Crystal	Symmetry	System	Functional	Remark	Result	experimental value
Gd3Te2Se	P-3m1	-	PET-OMat-S (machine-learned potential)	not the ground state; without LO-TO splitting	highest phonon wavenumber at q = 0 (without LO–TO splitting) 170 cm^-1	-
RbPbSbCl6	#149	-	PBEsol+D3	doubtful: it relaxed to a cell whose proportions differ from the given one's by over 8%	E_form -1.4 eV/atom	-
GeSSe	Cc	-	r2SCAN	-	E_form -0.4 eV/atom	-
MoSbBi	#139	under biaxial strain of +1% in the (001) plane	HSE06+D3(BJ)	-	calculated band-gap energy 0.0 eV	-
HfPt2Cu	#139	-	HSE06	-	density of electronic states g(E) within roughly 0.2 eV on either side of the Fermi level 0.298 states/eV per atom; mean Fermi velocity ⟨v_F⟩ 7.077 10⁵ m/s	-
BaSrBiF	#129	lattice fixed to that of BaCaBiF	HSEsol	-	calculated band-gap energy 1.1 eV	-
SrPbTi2O6	#25	lattice fixed to that of CaPbTi2O6	HSE06	-	calculated band-gap energy 3.8 eV	Pb0.5Sr0.5TiO3 (alloy): optical gap = 3.55 eV (film)
AgLiCdSiS4	#82	-	HSE06	-	atomic volume 21 Å3/atom	-
Y2ScZn3	#123	-	r2SCAN	-	E_form -0.4 eV/atom	-
Ag2FeSnS4	Fmm2	-	PET-OMat-S (machine-learned potential)	-	E_form -0.3 eV/atom	Ag2FeSnS4 (phase not stated): formation enthalpy = -330.18 kJ/mol, or -0.42776 eV/atom (298 K, EMF)
ScCuMnGe2	#119	-	LDA	-	calculated band-gap energy 0.0 eV	-
Ge4As7N	#146	-	PET-OMat-S (machine-learned potential)	without LO-TO splitting	highest phonon wavenumber at q = 0 (without LO–TO splitting) 491 cm^-1	-
SrLaAg2Si2	P-3m1	on the lattice of SrLaAg2Ge2	SevenNet-l3i5 (machine-learned potential)	without LO-TO splitting	highest phonon wavenumber at q = 0 (without LO–TO splitting) 205 cm^-1	-
Bi3FeO	#221	-	TPSS	not the ground state	density of electronic states g(E) within roughly 0.2 eV on either side of the Fermi level 0.908 states/eV per atom; highest spin magnetic moment among all atomic sites 2.858 Bohr magnetons	-
MgLa2SnO6	#148	+2.4% axial strain in the [0001] direction	PET-OMAD-S+D3(BJ) (machine-learned potential)	-	atomic volume 13 Å3/atom	-
BaPbMo2O6	#225	-	r2SCAN+rVV10	-	atomic volume 13 Å3/atom	-
ZrRuIr6	#123	-	PBEsol	-	second-order elastic constant C33 533.1 GPa; second-order elastic constant C44 246.5 GPa; Poisson's ratio (Voigt–Reuss–Hill average) 0.248; longitudinal wave velocity of the polycrystalline aggregate 5.553 km s⁻¹; shear sound speed (polycrystalline) 3.214 km s⁻¹; θ_D from elastic constants 434.5 K	-
Nb5W	Cmmm	-	r2SCAN-L	-	atomic volume 18 Å3/atom	-
ZnGeN2	#160	-	rev-vdW-DF2	-	E_form -0.1 eV/atom	-
NbPtIr4	#216	-	PET-OMat-S (machine-learned potential)	-	longitudinal wave velocity of the polycrystalline aggregate 4.697 km s⁻¹; shear sound speed (polycrystalline) 2.326 km s⁻¹; θ_D from elastic constants 307.9 K	-
MoRu	#59	-	optB88-vdW	doubtful: it includes the strain energy of another functional's geometry	E_form 0.1 eV/atom	-
CeSnO4	#123	under biaxial strain of -3% in the (001) plane	r2SCAN+D3(BJ)-ATM	-	calculated lowest direct bandgap 1.965 eV	-
Ti3CoIr2Al6	#65	-	HSE06	without LO-TO splitting	highest phonon wavenumber at q = 0 (without LO–TO splitting) 384 cm^-1	-
YAgSSe	#35	+0.75% axial strain in the [010] direction	r2SCAN	-	static dielectric constant κ 18	-
Ag3ZrF7	#8	-	LC-ωPBE	-	atomic volume 16 Å3/atom	-
W5Mo4	#139	at p = 10 GPa	WC	-	atomic volume 15 Å3/atom	-
ScMo5	Cmmm	-	MVS	-	density of electronic states g(E) within roughly 0.2 eV on either side of the Fermi level 0.541 states/eV per atom	-
Na2Ga2SeTe3	#5	-	HSE06	-	E_form -0.8 eV/atom	-
AuAlTe2	I-42d	-	r2SCAN+SOC	-	conduction-band effective mass 0.07 m0	-
Ga2SeTeS	#9	-	BLYP	-	conduction-band effective mass 0.16 m0	-
CH4	#217	at p = 0.5 GPa	rVV10	-	calculated lowest direct bandgap 7.766 eV	-
PtF3	R-3c	-	MACE-MPA-0 (machine-learned potential)	doubtful: it relaxed to a cell whose proportions differ from the given one's by over 8%	minimum optical phonon frequency ω_min at the Γ point (imaginary modes negative) 109.9 cm^-1	-